Simulation summary

formula  space group  theory  remark  energy of mixing from HfZrCoSi2 and HfZrRuSi2 in the C2/m structure [meV/atom]
Hf₂Zr₂CoRuSi₄  Cm, no. 8  LDA  doubtful: it includes the strain energy of another functional's geometry  10.04